Computed values

When the etch step (*Ge)SiHF2 → *GeF + SiHF(g) (SiHF leaving) on H/Ge(111) at a coverage of one H on every top-layer Ge atom (1.25 nm² slab model) is calculated with r2SCAN+rVV10 (remark: the saddle covers only part of the step; the saddle may be that of another motion), the Ge-F distance at the transition state (a bond that the reaction forms) is 1.91 Å, the silicon–fluorine separation in the transition state for the bond that breaks is 1.91 angstrom and the silicon–germanium separation in the transition state for the bond that breaks is 3.54 angstrom.